Simulation summary

Q: What does PBE0-D3(BJ) on r²SCAN+rVV10 geometries give for the reaction B-N + CH3OH → B-OCH3 + H-N of one molecule with one B-N bond in amorphous SiBCN network in which 8% of the atoms are hydrogen (simulation cell Si28B24N54C8H10) (scission of a representative 1.44 Å B–N bond, attacked B attached to 2 N and 1 C, leaving-group N to 2 B and 1 Si at 117° and 121° relative to the scissile bond) (remark: the same calculation in r2SCAN+rVV10 missed its lab check on reaction energies; the glass is a bond-switching model; this glass's gap and easiest reactions may be those of defects; the attacked bond doesn't fully break; counted from a lower form of the glass)?
A: The overall reaction energy from the free gas molecule and guest-free glass to the product (negative if downhill) is 0.15 eV.

Q: What does ωB97M-V//ωB97X-D3(BJ) give for the protonolysis reaction SiBr4(g) + (CH3)2NNH2(g) → SiBr3NHN(CH3)2(g) + HBr(g)?
A: The ΔH of reaction at 298 K is -2.0 kJ/mol, the ΔrG(100 °C, 1 bar) is 3.8 kJ/mol, the ΔrG(200 °C, 1 bar) is 5.9 kJ/mol, the ΔrG(300 °C, 1 bar) is 7.9 kJ/mol and the ΔrG(400 °C, 1 bar) is 9.9 kJ/mol.

Task: estimate the DFT-PBEsol result for the band of the Ir-O stretch of O bonded to Ir and Ru (2 modes per cell) at the reacting site after the step RuO4 → RuO3* + O* on bare Ir(111) (1.0 nm² cell) (remark: not checked against measurements; the product may have lower forms).
Answer: out-of-plane IR intensity per cell 2.4 km/mol

Q: What does PBEsol on HSE06 geometries give for the As–H complex (As_N–H_i) in wurtzite GaN (charge 0, spin 1/2, about Cs symmetry, nucleus: As with 4 Ga at 2.27 to 2.30 Å, part of the defect, 3.21 Å from the atom with the most spin) (remark: this charge is never the stable one)?
A: The net spin within the atom's Voronoi cell is 0.009 electrons.

Task: estimate the rev-vdW-DF2 result for the reaction of adsorbed cyclo[CH(O)CH2CH2CHCHCH2CH2CH] with adsorbed O to adsorbed cyclo[C(O)CH2CH2CHCHCH2CH2CH] and OH on Pt(111) (remark: not checked against measurements).
Answer: ΔEr (each adsorbed species calculated separately) -0.85 eV

Task: estimate the DFT-HSE06 result for Pd on Zn's site in wurtzite ZnO (P63mc) (charge 0, spin 1, about Cs symmetry, nucleus: O with 3 Zn at 1.93 to 1.97 Å and 1 Pd at 2.13 Å, 2.13 Å from the atom with the most spin, mean of 2 alike).
Answer: ¹⁷O A-tensor eigenvalue of smallest magnitude -3.10 MHz, intermediate-magnitude principal value of the ¹⁷O hyperfine tensor -7.97 MHz, ¹⁷O principal hyperfine coupling constant (largest in magnitude) -25.1 MHz and core contribution to the ¹⁷O Fermi contact term 6.90 MHz

Q: What does PBEsol ΔSCF on r²SCAN+rVV10 geometries give for a surface Co atom (bonded to 7 Si, and to Cl and Mo of the adsorbate; 0.4 Å below the adsorbate-free surface's top heavy atom) beside reacted MoOCl4 (split into Cl2MoO (on Co and Si), Cl (on Si) and Cl (on Co and Si)) on Si-terminated bare CoSi2(111) surface (outermost trilayer Si-Co-Si) (at a coverage of 0.91/nm²) (remark: its lab check passed, but had no case like this; its calibration, in a metal, may not carry over; other products may be lower)?
A: The Co 2p3/2 BE (vs. EF, one-point calibration to experiment) is 778.50 eV.

Task: estimate the optB88-vdW//rev-vdW-DF2 result for the loss of one H atom from adsorbed CH3CH2OH to the Ru(0001) surface, leaving CH2CH2OH* and H*, at a CO precoverage of 9.8 per nm² (lateral cell area: 1.02 nm²) (remark: not checked against measurements).
Answer: ΔEr (each adsorbed species calculated separately) 0.20 eV

Q: What does RPBE//rev-vdW-DF2 give for the dissociation of adsorbed WBr5 into adsorbed WBr4 and Br on H-covered, Si-terminated tetragonal WSi2(112) (7.2 H nm⁻²) (lateral cell area: 1.24 nm²) (remark: the layer rearranges into a higher form than its reference, and a lower one may exist; the reactant is unbound in this method, so this means little; the top lies below the separated reactants or products)?
A: The reaction barrier measured from the adsorbed reactant is -0.07 eV.

Q: What does DFT-HSE06 give for Al on Ge's site next to a vacancy of O in α-quartz GeO2 (P3121) (in its lowest form at each charge) (remark: the pair may not be bound; not checked against measurements)?
A: The (0/−1) defect level above the top of the valence band is 3.62 eV, the rate of change with pressure of ET − EV for the (0/-1) level is -31 meV/GPa and the shift per unit pressure of the (0/-1) trap depth measured from the conduction band edge, EC − ET is 87 meV/GPa.

Q: What does DFT-PBEsol give for the band of the C-C stretch of CH bonded to two C and Hf (mixed with the bend of CH bonded to two C and Hf; 2 modes per cell) at the reacting site after the step O-H* + HfCp(NMe2)3 → O-Hf(C5H5)(NMe2)2* + HNMe2 on α-cristobalite SiO2(101) slab bearing 4.9 single silanols (≡Si-OH) per square nanometer of surface (A_cell = 1.6 nm²) (remark: such values missed their lab check in r2SCAN+rVV10; the product may have lower forms)?
A: The intensity-weighted band center in the harmonic approximation is 1379 cm^-1.

Q: What does PBEsol ΔSCF on r²SCAN+rVV10 geometries give for an N atom (in C4H12NSi; bonded to 2 C and Si) of the adsorbed product of the step Si-H* + SiH2(NEt2)2 → Si-SiH2(NEt2)* + HNEt2 on H:Si0.5Ge0.5(100)-(2×1) with both atoms of every dimer singly H-terminated (at a coverage of 0.82/nm²) (remark: not checked against measurements; one random arrangement of the alloy; the product may have lower forms)?
A: The shift in N 1s binding energy relative to N bonded to 2 C and Si in the gas-phase SiH2(NEt2)2 molecule is -0.81 eV.

Task: estimate the DFT-PBEsol result for the band of the antisymmetric C-H stretch of CH3 bonded to N (the higher in wavenumber of 2 such; 2 modes per cell) at the reacting site before the step N-Hf(NH2)(NMe2)2* + NH3 → N-Hf(NH2)2(NMe2)* + HNMe2 (earlier: Hf(NMe2)4 binds at N-H and loses NMe2 as HNMe2, then NH3 replaces the grafted group's NMe2 with NH2, releasing HNMe2) on β-Si3N4(0001) functionalized with NH2 at 6.0/nm² and NH at 6.0/nm² (A_cell = 1.5 nm²) (remark: such values missed their lab check in r2SCAN+rVV10).
Answer: intensity-weighted band center in the harmonic approximation 2999 cm^-1

Task: estimate the r²SCAN+rVV10 result for an O atom (bonded to H and C, and to Al of the surface; donating an H bond to F) of intact adsorbed EtOH on AlN(0001) surface with three F atoms per four surface Al atoms (at a coverage of 1.00/nm²) (remark: the slab has an unscreened polarization field; a bond of the surface opens).
Answer: length of the O–H bond 0.99 Å, length of the O–C bond 1.48 Å, O–Al bond length to the surface 1.84 Å, H-bond distance between its own H and the accepting F atom 1.66 Å and perpendicular height above the outermost heavy atom of the adsorbate-free substrate 0.1 Å

Task: estimate the HISS result for a native B interstitial in cubic BN (spin state with total moment 0 μB for defect charge +3 and 1 μB for defect charge +2) (remark: one charge is never the lowest (negative U); such values missed their lab check).
Answer: lattice relaxation energy in charge state +3, starting from the relaxed structure of charge state +2 2.33 eV

Q: What does DFT-r2SCAN give for an O atom (bonded to 4 In; 3.69 Å from the defect) at an O vacancy (charge +2; the missing O was bonded to 4 In; nearest metals In at 2.1 Å, In at 2.2 Å, In at 2.5 Å, In at 2.6 Å and Zn at 3.4 Å) in amorphous In-Ga-Zn oxide (In:Ga:Zn = 10:1:1) (remark: such values missed their lab check; a learned potential made the glass)?
A: The ¹⁷O C_Q is 1.97 MHz and the EFG asymmetry parameter η is 0.79.